Calculated properties

Formula	Space group	Method	Atomic volume [Å3/atom]
triclinic C20H10N4S2	P-1	r²SCAN+D3(BJ)	11.0
tetragonal NaBeBi	P4/nmm	SevenNet-0 (machine-learned potential)	24.3
Xe	P63/mmc	vdW-DF3-opt2	57.1
rhombohedral NaClF6	R-3	PBEsol+D3	12.4